1. Y5Ir2, (001) film, about 7 Å thick: HSE12+SOC computed band gap 0.00 eV